[transition-state theory on optB88-vdW//r2SCAN+rVV10 (no better than guessing on published processes)] clean TiN(100) versus amorphous SiO₂ with a surface OH density of 4.1 per nm², initial uptake of tricarbonyl(1,3-cyclohexadiene)ruthenium after the inhibitor butanethiol (100 Pa; a full layer wherever it stays), at 10 Pa precursor (remark: r2SCAN+rVV10 missed its lab check on sticking probabilities; first steps on ideal surfaces, not a film's selectivity; one patch of a glass that a learned potential made; the limits are for a further step that takes 1 s or no time; the slab has a lower form; this approach missed its lab check on selectivity; uptake on SiO2 may be too low; uptake on TiN(100) is rough): lower-bound estimate of the decadic logarithm of the uptake-rate ratio of TiN(100) to SiO₂ at 150 °C = -63.4, lower-bound estimate of the decadic logarithm of the uptake-rate ratio of TiN(100) to SiO₂ at 250 °C = -51.4, lower-bound estimate of the decadic logarithm of the uptake-rate ratio of TiN(100) to SiO₂ at 350 °C = -43.1, upper end of the estimated range of log10 of the TiN(100)-to-SiO₂ uptake rate ratio at 150 °C = -55.0, upper end of the estimated range of log10 of the TiN(100)-to-SiO₂ uptake rate ratio at 250 °C = -42.9, upper end of the estimated range of log10 of the TiN(100)-to-SiO₂ uptake rate ratio at 350 °C = -36.2